Relaxed structures from a DFT study of Si on P's site at the P core of the perfect 60° dislocation in InP (F-43m)

They can include metastable forms and reference structures, such as a clean host or a free molecule. Learned potentials proposed many of the starting structures, and made any amorphous part.

The defect in the dipole's cell (In288P287Si, charge -1), relaxed in r2SCAN:
576
Lattice="19.6787 -20.5315 -0.9592 23.5939 20.5315 0.4259 0 0 16.707" pbc="T T T"
P 25.769 -0.468 -0.311
P 23.937 -3.845 -0.027
In 19.082 -2.976 -0.006
In 26.346 -2.988 -0.027
P 21.71 -7.253 0.138
In 24.115 -6.406 0.11
P 16.742 -3.88 0.095
P 31.568 -3.568 0.105
P 21.518 -17.533 0.184
In 16.81 -16.686 0.248
In 23.981 -16.66 0.171
P 24.138 -14.089 0.21
In 26.586 -13.26 0.223
In 19.345 -13.238 0.245
P 26.64 -10.67 0.199
In 21.776 -9.813 0.199
In 29.073 -9.801 0.235
P 29.086 -7.187 0.157
In 16.912 -6.419 0.22
In 31.512 -6.225 0.206
In 12.083 -3.12 0.233
P 16.953 -14.135 0.318
P 19.377 -10.681 0.253
In 14.64 -9.895 0.393
P 14.581 -7.379 0.411
In 34.191 -2.893 0.408
P 12.243 -10.717 0.508
In 9.829 -6.599 0.604
P 42.13 -0.468 0.559
In 37.454 0.438 0.599
P 7.412 -7.327 0.73
P 9.809 -4.111 0.736
P 34.985 -0.416 0.688
P 38.001 2.954 0.753
In 5.373 -2.927 0.885
In 33.45 4.063 0.93
In 35.858 7.302 0.87
P 33.441 6.567 0.987
P 6.086 -0.436 1.082
In 8.632 0.403 1.121
In 1.315 0.464 1.065
P 31.092 3.18 1.062
In 31.018 10.692 1.084
P 9.241 2.921 1.179
In 28.665 7.358 1.165
P 28.621 9.879 1.191
In 11.817 3.679 1.345
P 11.775 6.304 1.295
P 26.317 6.428 1.301
In 14.2 7.229 1.345
P 14.209 9.842 1.275
P 21.491 9.822 1.342
In 16.646 10.682 1.334
In 23.889 10.7 1.299
P 16.722 13.265 1.331
P 23.953 13.255 1.331
In 26.348 14.161 1.274
In 26.454 3.885 1.36
P 19.127 6.405 1.398
In 21.529 7.262 1.377
In 19.17 14.097 1.361
P 19.393 16.658 1.423
P 26.55 16.709 1.364
In 21.854 17.545 1.416
P 16.885 2.976 1.49
P 24.116 2.964 1.484
In 19.288 3.84 1.499
P 14.987 -0.508 1.674
P 29.319 -0.419 1.733
In 17.328 0.432 1.735
P 22.207 -0.459 1.801
In 24.559 0.436 1.756
In 22.681 -2.989 2.048
In 31.419 0.862 2.031
P 20.303 -3.852 2.097
P 27.679 -3.802 2.097
In 15.491 -3.012 2.141
In 30.118 -2.894 2.136
P 25.372 -7.24 2.21
In 20.494 -6.403 2.229
In 27.794 -6.381 2.231
P 17.936 -17.576 2.325
In 20.356 -16.655 2.274
P 20.522 -14.097 2.327
In 22.94 -13.227 2.296
P 22.989 -10.661 2.289
P 30.273 -10.71 2.342
In 25.411 -9.815 2.28
P 18.116 -7.276 2.309
P 32.724 -7.157 2.318
In 15.814 -13.256 2.424
In 18.194 -9.822 2.351
P 13.182 -3.939 2.396
P 15.822 -10.724 2.47
In 13.356 -6.461 2.461
In 35.196 -6.387 2.457
P 35.379 -3.809 2.502
In 11.054 -9.902 2.613
In 37.895 -2.994 2.553
In 40.991 0.431 2.641
P 11.013 -7.396 2.677
P 38.542 -0.487 2.677
In 6.293 -6.432 2.838
In 34.045 0.682 2.822
In 8.798 -3.179 2.863
In 36.952 3.92 2.855
P 37.014 6.445 2.945
P 6.385 -3.897 2.958
P 34.56 3.162 2.997
P 2.445 -0.426 3.146
In 32.263 7.38 3.091
P 9.575 -0.735 3.221
In 4.929 0.461 3.156
P 5.484 2.997 3.217
In 29.92 4.052 3.163
P 29.872 6.559 3.24
P 32.222 9.89 3.156
In 7.999 3.802 3.259
P 8.103 6.391 3.282
In 13.001 10.75 3.35
In 27.449 10.733 3.292
P 27.485 13.269 3.349
In 10.562 7.204 3.372
In 25.118 7.286 3.394
P 17.862 9.817 3.427
P 25.071 9.835 3.381
In 20.282 10.67 3.431
P 20.359 13.235 3.446
In 22.778 14.114 3.426
P 13.152 2.86 3.456
P 27.651 3.013 3.455
In 15.569 3.795 3.544
P 15.457 6.382 3.451
P 22.741 6.401 3.468
In 17.879 7.241 3.477
P 23.002 16.669 3.495
In 25.426 17.592 3.459
In 13.628 0.29 3.641
P 20.527 2.971 3.611
In 22.904 3.846 3.56
In 20.94 0.43 3.843
In 28.087 0.505 3.788
P 25.775 -0.468 3.879
P 18.573 -0.449 3.864
P 23.943 -3.846 4.16
In 19.049 -2.975 4.153
In 26.352 -2.988 4.155
In 23.974 -16.648 4.342
P 21.715 -7.256 4.323
P 29.087 -7.187 4.337
In 24.119 -6.408 4.293
P 16.702 -3.873 4.251
P 31.571 -3.568 4.283
P 21.513 -17.534 4.353
In 16.814 -16.693 4.427
P 24.135 -14.08 4.383
In 26.582 -13.25 4.404
In 19.349 -13.241 4.426
P 19.382 -10.684 4.435
P 26.64 -10.663 4.376
In 21.78 -9.817 4.381
In 29.075 -9.802 4.42
In 16.902 -6.414 4.391
In 31.513 -6.225 4.385
P 11.438 -0.663 4.418
P 16.958 -14.142 4.5
In 14.622 -9.843 4.548
P 14.543 -7.314 4.543
In 12.074 -3.12 4.559
In 34.194 -2.893 4.586
P 12.243 -10.708 4.689
P 42.1 -0.472 4.719
In 9.825 -6.614 4.788
In 37.463 0.436 4.778
P 7.408 -7.33 4.913
P 9.801 -4.128 4.937
P 34.993 -0.418 4.866
P 38.003 2.954 4.93
In 35.862 7.308 5.048
In 5.351 -2.932 5.064
In 33.453 4.067 5.107
In 1.27 0.47 5.212
P 31.095 3.183 5.238
P 33.445 6.572 5.163
P 6.029 -0.445 5.254
In 8.58 0.382 5.277
In 28.662 7.356 5.342
In 31.019 10.689 5.261
P 9.213 2.903 5.352
P 28.62 9.878 5.368
In 26.343 14.152 5.45
In 11.79 3.608 5.512
In 26.449 3.88 5.538
P 11.771 6.258 5.467
P 26.314 6.424 5.479
In 14.184 7.208 5.524
P 14.203 9.827 5.452
P 21.484 9.813 5.518
In 16.639 10.67 5.511
In 23.883 10.693 5.475
P 23.947 13.248 5.506
P 16.716 13.255 5.507
In 19.162 14.09 5.536
P 26.535 16.7 5.535
P 19.116 6.393 5.576
In 21.519 7.252 5.553
P 19.383 16.652 5.596
In 21.84 17.539 5.585
P 16.86 2.961 5.669
P 24.111 2.96 5.662
In 19.265 3.828 5.677
P 14.941 -0.529 5.832
P 29.328 -0.419 5.911
In 17.285 0.414 5.907
In 24.528 0.429 5.928
P 22.166 -0.46 5.969
In 22.66 -2.989 6.219
In 31.426 0.865 6.207
P 20.277 -3.846 6.262
P 27.684 -3.803 6.276
In 15.494 -3.01 6.33
In 30.122 -2.895 6.314
P 25.376 -7.244 6.39
In 20.483 -6.399 6.402
In 27.796 -6.381 6.409
P 17.942 -17.586 6.502
In 20.361 -16.665 6.453
P 20.527 -14.105 6.505
In 22.944 -13.235 6.48
P 22.993 -10.668 6.469
P 30.274 -10.733 6.519
In 18.188 -9.817 6.525
In 25.414 -9.82 6.462
P 18.103 -7.269 6.482
P 32.722 -7.166 6.495
In 15.81 -13.238 6.59
P 15.809 -10.701 6.622
In 35.193 -6.393 6.634
In 13.359 -6.491 6.654
P 13.21 -3.975 6.652
P 35.379 -3.814 6.68
In 37.895 -2.997 6.731
In 11.049 -9.903 6.796
In 41.002 0.421 6.826
P 11.008 -7.399 6.865
P 38.549 -0.492 6.857
In 6.282 -6.437 7.02
In 34.051 0.684 6.997
In 36.955 3.923 7.032
P 6.359 -3.907 7.134
In 8.767 -3.17 7.056
P 37.015 6.449 7.121
P 34.563 3.164 7.173
P 2.355 -0.429 7.298
In 4.803 0.485 7.272
In 29.919 4.051 7.339
In 32.262 7.378 7.268
P 32.218 9.887 7.334
P 9.468 -0.722 7.407
P 5.465 2.997 7.383
In 7.989 3.796 7.442
P 29.871 6.557 7.416
P 8.097 6.388 7.453
In 10.566 7.169 7.55
In 12.997 10.737 7.527
In 27.443 10.728 7.469
P 27.475 13.262 7.526
P 13.128 2.836 7.635
P 27.65 3.011 7.63
P 15.444 6.365 7.63
P 22.733 6.393 7.644
In 25.111 7.28 7.57
P 17.854 9.805 7.604
P 25.065 9.828 7.557
In 20.274 10.661 7.607
P 20.351 13.226 7.621
In 22.768 14.106 7.601
In 25.401 17.583 7.627
In 15.542 3.775 7.727
In 22.892 3.838 7.737
In 17.866 7.228 7.656
P 22.981 16.661 7.667
In 13.54 0.256 7.8
P 20.513 2.966 7.787
P 25.77 -0.47 8.042
In 20.901 0.424 8.02
In 28.083 0.502 7.957
P 18.524 -0.451 8.051
P 23.935 -3.847 8.327
In 19.041 -2.973 8.333
In 26.345 -2.99 8.326
P 16.697 -3.869 8.44
P 21.513 -17.54 8.537
In 23.978 -16.667 8.527
P 21.711 -7.256 8.493
P 29.088 -7.192 8.512
In 24.116 -6.409 8.465
P 31.573 -3.57 8.461
In 16.816 -16.695 8.597
P 24.138 -14.095 8.565
In 26.586 -13.264 8.585
In 19.35 -13.244 8.6
P 19.381 -10.686 8.605
P 26.641 -10.673 8.556
In 21.779 -9.817 8.555
In 29.075 -9.808 8.59
In 16.897 -6.41 8.572
In 31.513 -6.228 8.56
P 11.337 -0.652 8.588
P 16.959 -14.144 8.66
In 14.625 -9.86 8.724
P 14.549 -7.335 8.728
In 12.009 -3.098 8.748
In 34.196 -2.894 8.762
P 12.242 -10.712 8.869
P 42.108 -0.476 8.911
In 9.816 -6.6 8.972
P 34.996 -0.418 9.042
In 37.467 0.434 8.955
P 7.403 -7.334 9.09
P 9.755 -4.123 9.135
P 38.005 2.952 9.105
In 5.311 -2.952 9.239
In 35.86 7.306 9.226
In 33.452 4.065 9.283
P 33.443 6.569 9.34
P 5.811 -0.442 9.369
In 8.298 0.294 9.445
In 1.284 0.464 9.417
P 31.094 3.18 9.413
In 31.015 10.688 9.439
P 9.16 2.832 9.507
In 28.661 7.355 9.518
P 28.617 9.876 9.545
P 11.763 6.208 9.648
P 14.198 9.811 9.628
In 26.329 14.143 9.627
In 11.739 3.522 9.699
In 26.449 3.88 9.712
P 26.313 6.423 9.653
In 14.168 7.186 9.703
In 21.511 7.244 9.73
P 21.478 9.806 9.694
In 16.632 10.662 9.687
In 23.876 10.686 9.651
P 16.714 13.248 9.683
P 23.935 13.24 9.682
In 19.16 14.086 9.713
P 26.501 16.687 9.708
P 16.844 2.946 9.847
P 24.111 2.96 9.835
P 19.108 6.381 9.753
P 19.382 16.648 9.775
In 21.84 17.537 9.767
In 19.25 3.813 9.857
P 14.83 -0.525 10.098
P 22.177 -0.463 10.123
P 29.322 -0.421 10.083
In 17.205 0.39 10.101
In 24.535 0.429 10.093
P 20.282 -3.847 10.434
P 27.679 -3.805 10.448
In 22.663 -2.991 10.391
In 31.423 0.86 10.38
In 15.48 -2.994 10.516
In 30.118 -2.896 10.488
In 20.36 -16.666 10.634
P 22.99 -10.669 10.644
In 25.412 -9.822 10.636
P 25.372 -7.245 10.565
In 20.486 -6.399 10.574
In 27.793 -6.383 10.582
P 17.939 -17.58 10.681
P 20.525 -14.106 10.683
In 22.944 -13.237 10.655
P 30.274 -10.73 10.69
In 18.192 -9.821 10.697
P 18.109 -7.273 10.653
P 32.724 -7.165 10.671
In 15.816 -13.264 10.759
P 15.823 -10.733 10.783
In 13.347 -6.506 10.825
In 35.195 -6.391 10.809
P 13.203 -3.991 10.802
P 35.382 -3.812 10.857
In 37.899 -2.996 10.911
In 11.046 -9.904 10.975
P 10.994 -7.401 11.047
P 38.554 -0.49 11.037
In 41.008 0.425 11.012
In 6.289 -6.413 11.192
In 8.77 -2.989 11.222
In 34.049 0.68 11.172
In 36.954 3.917 11.207
P 6.391 -3.887 11.296
P 34.56 3.16 11.349
P 37.015 6.441 11.296
P 9.575 -0.616 11.367
In 32.26 7.375 11.444
P 2.381 -0.432 11.508
In 4.844 0.465 11.523
In 29.918 4.049 11.513
P 32.216 9.883 11.511
P 5.475 2.985 11.572
In 8.01 3.771 11.601
P 8.101 6.369 11.635
P 29.869 6.555 11.592
In 27.446 10.735 11.645
In 10.563 7.174 11.706
In 25.116 7.285 11.745
P 25.069 9.833 11.732
In 12.998 10.74 11.699
P 27.483 13.27 11.699
P 13.123 2.759 11.836
P 27.649 3.01 11.806
P 15.442 6.353 11.806
P 22.739 6.399 11.818
In 17.862 7.224 11.831
P 17.853 9.803 11.78
In 20.273 10.661 11.783
P 20.35 13.226 11.799
In 22.767 14.106 11.779
P 22.982 16.661 11.85
In 25.402 17.583 11.813
In 15.523 3.756 11.904
In 22.901 3.845 11.91
P 20.525 2.97 11.958
In 28.08 0.501 12.132
P 25.767 -0.47 12.215
P 18.571 -0.447 12.195
In 20.936 0.428 12.175
In 13.685 0.198 12.301
P 23.935 -3.846 12.503
In 19.049 -2.97 12.505
In 26.344 -2.99 12.501
In 24.114 -6.408 12.641
P 16.709 -3.871 12.608
P 31.57 -3.569 12.636
P 21.516 -17.538 12.719
In 23.982 -16.666 12.704
P 24.138 -14.095 12.743
P 26.641 -10.675 12.731
In 21.777 -9.816 12.73
P 21.709 -7.255 12.669
P 29.086 -7.191 12.687
In 16.902 -6.412 12.741
In 31.512 -6.227 12.735
In 16.813 -16.691 12.779
P 16.955 -14.139 12.846
In 26.588 -13.267 12.757
In 19.347 -13.242 12.776
P 19.378 -10.685 12.783
In 29.074 -9.807 12.762
In 14.639 -9.906 12.88
P 14.576 -7.392 12.861
In 34.195 -2.894 12.938
P 12.243 -10.722 13.042
In 12.124 -3.27 12.99
In 9.802 -6.579 13.149
P 42.12 -0.471 13.098
In 37.466 0.435 13.132
P 34.995 -0.418 13.219
P 7.396 -7.334 13.264
P 9.762 -4.095 13.264
P 38.003 2.953 13.283
In 5.336 -2.932 13.388
P 11.645 -0.841 13.367
In 35.857 7.297 13.4
In 8.57 0.297 13.458
In 33.45 4.061 13.459
P 33.44 6.565 13.516
P 5.996 -0.452 13.576
In 1.301 0.462 13.617
P 31.091 3.18 13.59
In 31.013 10.687 13.613
P 9.217 2.857 13.698
In 28.661 7.355 13.694
P 28.616 9.875 13.72
P 11.774 6.261 13.816
P 26.314 6.424 13.83
P 14.205 9.831 13.803
In 23.886 10.697 13.826
In 26.34 14.153 13.798
In 11.779 3.61 13.852
In 26.451 3.881 13.888
P 19.126 6.409 13.927
In 14.187 7.213 13.873
In 21.528 7.262 13.904
P 21.488 9.821 13.87
In 16.641 10.674 13.862
P 16.719 13.259 13.86
P 23.945 13.25 13.858
In 19.166 14.093 13.891
P 26.524 16.698 13.885
P 16.887 2.969 14.015
P 24.114 2.962 14.011
In 19.281 3.847 14.025
P 19.389 16.655 13.955
In 21.849 17.542 13.952
P 22.18 -0.457 14.304
P 29.319 -0.421 14.259
In 17.425 0.435 14.308
In 24.539 0.43 14.271
P 15.123 -0.483 14.383
In 31.42 0.858 14.549
P 20.286 -3.846 14.611
P 27.678 -3.803 14.624
In 22.666 -2.986 14.568
P 25.372 -7.244 14.74
In 15.528 -3 14.707
In 30.117 -2.896 14.663
In 20.358 -16.66 14.81
In 22.942 -13.234 14.83
P 22.99 -10.666 14.82
In 25.412 -9.82 14.81
P 18.106 -7.272 14.83
P 32.724 -7.159 14.848
In 20.484 -6.397 14.752
In 27.793 -6.382 14.758
P 17.938 -17.577 14.86
P 20.523 -14.1 14.86
In 15.811 -13.249 14.945
P 30.274 -10.717 14.867
In 18.187 -9.82 14.875
P 15.812 -10.715 14.981
In 13.419 -6.656 14.998
In 35.196 -6.388 14.986
P 13.345 -4.184 14.99
P 35.381 -3.809 15.034
In 11.039 -9.911 15.143
In 37.898 -2.994 15.088
P 11.011 -7.409 15.202
P 38.55 -0.487 15.216
In 41.003 0.428 15.19
In 34.043 0.681 15.345
In 6.274 -6.44 15.369
In 8.737 -3.163 15.395
In 36.952 3.919 15.384
P 6.339 -3.91 15.471
P 34.559 3.16 15.526
P 37.014 6.443 15.474
Si 11.617 -0.913 15.627
In 32.259 7.371 15.621
P 9.373 -0.683 15.686
P 2.453 -0.429 15.69
In 4.944 0.456 15.688
In 29.917 4.048 15.692
P 32.212 9.879 15.686
P 5.488 2.992 15.752
In 8.009 3.774 15.765
P 8.106 6.372 15.812
P 29.868 6.554 15.769
In 27.445 10.729 15.822
In 10.562 7.192 15.881
In 25.12 7.287 15.923
P 25.068 9.834 15.909
In 13.001 10.747 15.875
P 27.47 13.263 15.878
P 13.185 2.971 16.004
P 27.648 3.011 15.984
P 15.476 6.418 15.98
P 22.743 6.406 15.996
In 17.895 7.265 16.008
P 17.87 9.835 15.958
In 20.291 10.68 15.961
P 20.364 13.243 15.976
In 22.782 14.118 15.957
P 23.006 16.672 16.029
In 25.433 17.592 15.993
P 20.535 2.976 16.135
In 15.614 3.839 16.072
In 22.908 3.853 16.088
In 13.658 0.441 16.311
In 28.083 0.502 16.311
P 18.645 -0.447 16.431
In 20.991 0.442 16.389
